* tetragonal BaTiO3 [P4mm]: rSCAN calculated band gap 2.27 eV; vs lab value: band gap 3.1 eV (undoped, approximate)
* rhombohedral ordered Ga$_{0.5}$Al$_{0.5}$N [#166], under 3 GPa: HSE06@PBE calculated band gap 3.73 eV
* BaPbTiSnO6 [P4/nmm]: RPBE calculated band gap 2.86 eV
* tetragonal ordered Hf$_{0.25}$Zr$_{0.75}$S$_{2}$ [#115]: HSE06@PBE calculated band gap 1.94 eV
* rhombohedral N$_{8}$Si$_{3}$Zr$_{3}$ [#146], +1% strain along [0001], no Poisson relaxation: PBE0@PBE calculated band gap 4.45 eV
* AuBiBr4 [Cmmm]: HSE06@PBE calculated band gap 1.37 eV
* rhombohedral ordered Al$_{0.6}$Ga$_{0.4}$P$_{0.6}$Sb$_{0.4}$ [#160]: HSEsol calculated band gap 0.45 eV
* HfH2 [I4/mmm], on the lattice of TiH2: DFT-r2SCAN calculated band gap 0.00 eV
* tetragonal Ca$_{3}$Hg$_{2}$ [#127]: DFT (LDA) calculated band gap 0.00 eV
* HfO2 [P6422], at 1 GPa: HSE06@PBE (remark: doubtful: the cell's symmetry or starting geometry may have kept it from a lower structure) calculated band gap 6.00 eV; vs lab value: HfO2 (phase not stated): band gap 5.6 eV (approximate, gate dielectric)
* orthorhombic BiCdClS$_{2}$ [#62]: DFT-PBEsol calculated band gap 1.91 eV
* zinc-blende AlAs: RPBE calculated band gap 1.70 eV; vs lab value: band gap 2.16 eV (approximate)